When H migration by the interstitial mechanism in NiSi2 (Fm-3m) (no tunneling, under 1 bar of H2, as if the solution stayed dilute and no compound formed) is calculated with PBEsol + harmonic transition-state theory on rescaled r2SCAN geometries and vibrations (remark: not checked against measurements; reaching this path from the most stable site may cost more), the log10 P (permeability in atoms/m/s, T = 100 °C) is -2.3, the log10 P (permeability in atoms/m/s, T = 400 °C) is 7.4 and the log10 P (permeability in atoms/m/s, T = 800 °C) is 11.9.
When Cl migration by the interstitial mechanism in TaSi2 (P6222) (in the fastest direction, within the (001) plane, under 1 bar of Cl2, as if the solution stayed dilute and no compound formed) is calculated with r2SCAN+rVV10 + harmonic transition-state theory on rescaled r2SCAN geometries and vibrations (remark: not checked against measurements; one saddle of the network is mostly a move of host atoms, with an assumed prefactor), the log10 P (permeability in atoms/m/s, T = 100 °C) is -82.3, the log10 P (permeability in atoms/m/s, T = 400 °C) is -37.8 and the log10 P (permeability in atoms/m/s, T = 800 °C) is -17.2.